First-principles data

Y2HfGeTe6 [C2/m] / r²SCAN+rVV10 / density 6.12 g/cm³ / energy above competing phases 69 meV/atom / cohesive energy 4.51 eV/atom